DFT results

CuTe3 (R-3m) was studied in r2SCAN+rVV10, where its reflectance at a wavelength of 450 nm equals 87 %, its reflectance at a wavelength of 550 nm equals 88 %, its reflectance at a wavelength of 633 nm equals 88 % and its reflectance at a wavelength of 650 nm equals 88 %.